Simulation summary

compound; space group; system; functional; computed band gap [eV]; measured
La2ScTiO6; P4/mmm, tetragonal; pressure: 1.5 GPa; GGA-PBE; 0.0; -
NiCO3; R-3c; -; GGA-PBE; 1.9; -
CsTlBrF2; Imm2; -; GGA-PBEsol; 2.0; -
cubic SrTiO3; Pm-3m; -; GW (G₀W₀@PBE); 3.2; band gap = 3.2 eV (298 K)
ordered Ge0.25Si0.75; R3m, rhombohedral; -; HSEsol; 1.0; -
PbGe2SiO8; C2, monoclinic; keeping the SnGe2SiO8 lattice; rSCAN; 2.1; -
NiZnSn2; P-3m1; -; GGA-PBE; 0.0; -
Bi2O2S; I4/mmm, tetragonal; -; GGA-PBE; 0.8; -